GGA-PBEsol run on Gd4 In1 Rh1 in F-43m, #216, germanium on the indium site (Ge_In), 1/4 substitution finished: substitutional energy = -0.23 eV
GGA-PBEsol run on HfTa2AlC2 in P63/mmc, N substituting for C, 1 in 16 (remark: doubtful: two programs disagree under PBEsol) finished: substitutional energy = -1.37 eV